Simulation summary

V_O near the SiO$_{2}$/polar-face 4H-SiC interface (model 3), 0.8 Å into the amorphous SiO$_{2}$ from interface 1, the Si face (0001) of 4H-SiC against SiO$_{2}$, site bonded to 2 Si by HSE (remark: one site in one model; a metastable level; this method missed its lab check) -> transition level above valence band of 4H-SiC (+2/+1) 0.64 eV, transition level below conduction band of 4H-SiC (+2/+1) 2.49 eV, transition level above valence band of amorphous SiO2 (+2/+1) 3.19 eV, transition level below conduction band of amorphous SiO2 (+2/+1) 4.28 eV